HSE03 predicts that a neutral tellurium vacancy defect (VTe) in NaAuPbTe₂ in P1̄ (supercell of 30 atoms) has a theoretical widest gap near the Fermi level of 1.167 eV and a theoretical gap between filled and empty levels of 1.167 eV.

B3LYP gives a neutral copper vacancy defect (VCu) (site 1 of 3) in ordered CuIn₀.₅Al₀.₅O₂ in C2/m (supercell of 32 atoms) a theoretical widest gap near the Fermi level of 2.029 eV, a theoretical gap between filled and empty levels of 0.244 eV, a net spin moment of the cell of 1 μB and a largest spin moment on one atom of 0.295 μB.

evGW0@r2SCAN predicts that a neutral chlorine vacancy defect (VCl) (site 1 of 3) in caesium tetrachloroaluminate (CsAlCl₄) in Pnma (supercell of 24 atoms) (remark: doubtful) has a theoretical widest gap near the Fermi level of 4.436 eV.

r²SCAN predicts that Al₂GeSiO₇ in Cc has a theoretical widest gap near the Fermi level of 5.136 eV and a theoretical gap between filled and empty levels of 5.136 eV.